Computed values

r2SCAN run on orthorhombic Ge₃Si₅ in Pmm2, orthorhombic finished: E_form = 0.0 eV/atom
optB88-vdW run on orthorhombic CsTlF₂ in Amm2, orthorhombic (remark: doubtful: it relaxed to a cell whose proportions differ from the given one's by over 8%) finished: conduction-band effective mass = 0.49 m_0
HSE06 run on Ru2MoAl7Co in Cm finished: volume per atom = 14 Å³ per atom
PBEsol run on trigonal NiAl₅ in P3̄m1, trigonal finished: bulk modulus K = 98 GPa
LDA run on trigonal MgCd₂HgTe₄ in P3m1, trigonal finished: conduction-band effective mass = 0.05 m_0
LDA run on monoclinic C₄H₄S₂ in P2₁, monoclinic (remark: doubtful: it includes the strain energy of another functional's geometry) finished: E_form = 0.2 eV/atom
TASK run on Co7In in Fm-3m (remark: doubtful) finished: electronic density of states near the Fermi level (within about 0.2 eV) = 1.065 states/eV per atom
r2SCAN run on tetragonal Ti₃Fe₂Pd in P4/mmm, tetragonal, under biaxial strain of +1% in the (001) plane finished: out-of-plane strain normal to (001) = -1.007 %